Computed values

- initially clean buckled-dimer Si(100)-p(2×2) with 13.5 F atoms added per nm², one impact of a neutral 15 eV Ar atom, incident along the normal, aimed at a point 0.1 Å from the highest atom, which is F, on a line that passes 0.10 Å from F 1.0 Å above the top and 1.01 Å from Si 0.2 Å below the top, slab at 0 K, depths below the host's highest atom, negative above it: r²SCAN molecular dynamics (remark: one trajectory, not a mean) projectile depth after 96.7 fs -1.06 Å, projectile depth after 138 fs -0.82 Å, projectile depth after 180 fs -0.92 Å, projectile depth after 222 fs -1.49 Å, projectile depth after 294 fs -2.74 Å, projectile depth after 330 fs -3.36 Å